{"compound": "orthorhombic TlI", "method": "r2SCAN+rVV10", "calculated density [g/cm3]": 7.20, "energy above the convex hull of competing phases [meV/atom]": -172, "cohesive energy [eV/atom]": 2.63, "measured": "density = 7.1 g/cm³ (298 K), cohesive energy = 425 kJ/mol (heats of formation)"}
{"compound": "half-Heusler ZrRuTe", "method": "r2SCAN meta-GGA", "calculated density [g/cm3]": 8.53, "energy above the convex hull of competing phases [meV/atom]": -53, "cohesive energy [eV/atom]": 5.58}
{"compound": "K5AuP2", "space_group": "P6_3/mmc", "method": "r2SCAN+rVV10", "calculated density [g/cm3]": 2.98, "energy above the convex hull of competing phases [meV/atom]": -20, "cohesive energy [eV/atom]": 2.43}
{"compound": "Pb2TiO4", "space_group": "Imm2", "method": "r2SCAN meta-GGA", "calculated density [g/cm3]": 8.08, "cohesive energy [eV/atom]": 5.20}
{"compound": "LaMgSi2", "space_group": "I4_1/amd", "method": "r2SCAN meta-GGA", "calculated density [g/cm3]": 4.21, "energy above the convex hull of competing phases [meV/atom]": 39, "cohesive energy [eV/atom]": 4.33, "N(EF) [per eV per atom]": 0.41}
{"compound": "KYO2", "space_group": "R-3m", "method": "r2SCAN meta-GGA", "calculated density [g/cm3]": 4.15, "energy above the convex hull of competing phases [meV/atom]": -141, "cohesive energy [eV/atom]": 5.68}
{"compound": "orthorhombic LiGaS2", "method": "r2SCAN meta-GGA", "calculated density [g/cm3]": 2.91, "energy above the convex hull of competing phases [meV/atom]": -103, "cohesive energy [eV/atom]": 3.77, "measured": "density = 2.94 g/cm³ (calculated X-ray density)"}
{"compound": "LiBiCl4", "space_group": "P-1", "method": "r2SCAN+rVV10", "calculated density [g/cm3]": 4.08, "energy above the convex hull of competing phases [meV/atom]": 8, "cohesive energy [eV/atom]": 3.08}